Q: What does r2SCAN give for vacancy-mediated Al diffusion on the Ga sublattice in GaAs (-3 charge state) (remark: this method missed its lab check)?
A: The ΔE<sub>m</sub> for three-dimensional migration is 2.03 eV.

Task: estimate the r2SCAN result for interstitial As diffusion in Al<sub>5</sub>Y<sub>3</sub>O<sub>12</sub> (space group Ia-3d) (garnet, -1 charge state) (remark: In r2SCAN a form with the displaced host atom further from the guest, or the host further rearranged, lies up to 0.4 eV below the lowest compact form; The lowest form's or the saddle's largest moves, in the smaller cell and then in HSE06, add up to over 0.8 Å, so HSE06's value is less sure).
Answer: ΔE<sub>m</sub> for 3D migration 0.94 eV